r2SCAN meta-GGA run on Al8SbAs7 in F-43m, interstitial N, an ordered alloy finished: d_NN(N–Al) at q = +1 = 1.82 Å, d_NN(N–Al) at q = 0 = 1.81 Å, d_NN(N–Al) at q = -3 = 1.89 Å